- ordered Mg$_{0.5}$Cd$_{0.5}$Te (space group P$\bar{4}$m2): DFT (PBEsol) formation energy -0.60 eV/atom
- ordered Mg$_{0.75}$Hg$_{0.25}$F$_{2}$ (space group Pmmm): SevenNet-l3i5+D3(BJ) (machine-learned potential) formation energy -3.00 eV/atom
- NaAgCl2 (space group P4/mmm): DFT (PBE) formation energy -1.14 eV/atom
- CuHgS$_{2}$ (space group P$\bar{6}$m2): SevenNet-0 (machine-learned potential) (remark: doubtful: it includes the strain energy of another functional's geometry) formation energy 0.04 eV/atom